BOH/Ru(0001) was studied in r2SCAN+rVV10//rev-vdW-DF2 (remark: the same calculation in rev-vdW-DF2 missed its lab check), where its energy of formation from BH₃(g), H₂O(g) and H₂(g) equals -2.83 eV.

Within r2SCAN, amorphous InGaZnO₄ (quenching rate = 3 K/ps) containing one interstitial O₂ molecule (at a site beside a void where it rests at charge 0 as a triplet O2 molecule, with O bonded to no metal, and O bonded to no metal, Fermi level at the conduction band minimum, against O2 gas) (remark: a learned potential made the glass; not checked against measurements, and a related check on crystals missed; without dispersion; one site in one model) is found to have a formation energy at charge 0 of 0.85 eV, a formation energy at charge -1 of 0.36 eV and a formation energy at charge -2 of 0.20 eV.

the N_O defect in a-In-Ga-O (In/Ga = 1/1) (at an O site originally bonded to Ga at 1.84 Å, Ga at 1.86 Å, In at 2.08 Å, Fermi level at the conduction band minimum, against ½N2 and ½O2) was studied in HSE06 (relaxed in HSE06) (remark: a learned potential made the glass; not checked against measurements, and a related check on crystals missed; one site in one model), where its formation energy at charge +1 equals 5.04 eV, its formation energy at charge 0 equals 4.62 eV and its formation energy at charge -1 equals 4.13 eV.

Within HISS, a silicon vacancy close to the Si(110)/SiO₂ interface (6.7 Å into the Si from interface 1, at a site bonded to 4 Si, Fermi level at the VBM of Si, against Si) (remark: one site in one model; a nearby site is lower; a lower state of another sort isn't counted; not checked against measurements) is found to have a formation energy of the defect with charge q = +2 of 4.33 eV and a formation energy of the defect with charge q = -2 of 6.83 eV.

Within DD-PBE0, N on O's site in amorphous In-Zn oxide (In:Zn = 1:3) (at an O site originally bonded to Zn at 1.93 Å, Zn at 2.02 Å, Zn at 2.03 Å, In at 2.11 Å, Fermi level at the conduction band minimum, against ½N2 and ½O2) (remark: a learned potential made the glass; not checked against measurements, and a related check on crystals missed; a single hole may be bound too weakly; one site in one model) is found to have a formation energy at charge 0 of 4.41 eV.

RuCl(CO) adsorbed on the Al-terminated RuAl(100) surface pre-covered by 5.6 C nm⁻² (1.07 nm² cell) was studied in optB88-vdW//rev-vdW-DF2 (remark: the same calculation in rev-vdW-DF2 missed its lab check on clean surfaces; the surface itself rearranges; the layer rearranges into a higher form than its reference, and a lower one may exist), where its E_form (ref. Ru(s), CH₄(g), H₂O(g), HCl(g), H₂(g)) equals -0.05 eV and its change in adsorption energy relative to the clean surface (positive = weaker binding) equals 0.02 eV.

Within r2SCAN+rVV10//rev-vdW-DF2, CF₂C(O)O/Rh(211) (remark: the same calculation in rev-vdW-DF2 missed its lab check; the slab's lower magnetic state isn't used) is found to have a formation energy ΔE_f with respect to gaseous H₂O, CH₄, HF and H₂ of 3.54 eV.

Within optB88-vdW//rev-vdW-DF2, O/C54-TiSi₂(111) (Si-terminated, 13.2 preadsorbed Si/nm²) (1.36 nm² cell) (remark: the same calculation in rev-vdW-DF2 missed its lab check on clean surfaces; the search may have missed a lower arrangement of the layer) is found to have a formation energy w.r.t. H₂O(g) + H₂(g) of -1.09 eV and a change in adsorption energy relative to the clean surface (positive = weaker binding) of 0.12 eV.

Within optB88-vdW//rev-vdW-DF2, a single H atom bound to the Al/Sc-terminated Al₃Sc(111) slab already bearing 8.6 Cl adatoms per nm² (1.16 nm² cell) (remark: the same calculation in rev-vdW-DF2 missed its lab check on clean surfaces) is found to have a formation energy E_f with respect to gaseous H₂ of -0.30 eV and a change in adsorption energy relative to the clean surface (positive = weaker binding) of 0.14 eV.

oxygen vacancy near the a-Al₂O₃/a-InGa₃Zn₂O₈ interface (3.2 Å into the amorphous Al2O3 from interface 1, at a site bonded to 4 Al, Fermi level at the VBM of amorphous InGa3Zn2O8, against O2 molecules) was studied in HISS (remark: one site in one model; not checked against measurements), where its formation energy of the defect with charge q = +1 equals 2.59 eV and its formation energy of the defect with charge q = 0 equals 7.13 eV.

AlH(N(CH₃)₃) adsorbed on the W(110) surface was studied in RPBE//rev-vdW-DF2 (remark: the same calculation in rev-vdW-DF2 missed its lab check), where its formation energy taking Al(s), CH₄(g), NH₃(g) and H₂(g) as the reference states equals 1.33 eV.

CH₂CHC(C)O/Mo(321) was studied in r2SCAN+rVV10//rev-vdW-DF2 (remark: the same calculation in rev-vdW-DF2 missed its lab check), where its energy of formation from CH₄(g), H₂O(g) and H₂(g) equals 2.52 eV.